Q: What does r2SCAN-D4/SMD//B3LYP-D4 give for the Ge–Si oxidation reaction between HO₂⁻ and the GeH₂(SiH₃)–SiH₃ molecular cluster model of SiGe in aqueous solution (multistep oxidation in 1 M etchant with 4 extra explicit solvent waters) (remark: this method missed its lab check; ωB97M-V's barriers for Ge and SiGe are far above those from measured etch rates)?
A: The Gibbs energy barrier at 25 °C (largest rise from the reactants or any minimum reached first) is 45.2 kJ/mol and the log10 of the Eyring rate per bond in s⁻¹ (25 °C, 1 mol/L of etchant) is 4.9.

Task: estimate the ωB97M-V/C-PCM//B3LYP-D4 result for aqueous-phase Si–O bond scission in the SiO₂ cluster model Si(OSiH₃)₃-OSiH₃ by HF in the presence of HCl (microsolvated by 3 additional H2O, c(preassociated etchant) = 1 mol/L, associative path) (remark: this method missed its lab check).
Answer: Gibbs energy barrier at 25 °C (largest rise from the reactants or any minimum reached first) 83.1 kJ/mol and log10 of the Eyring rate per bond in s⁻¹ (25 °C, 1 mol/L of preassociated etchant) -1.8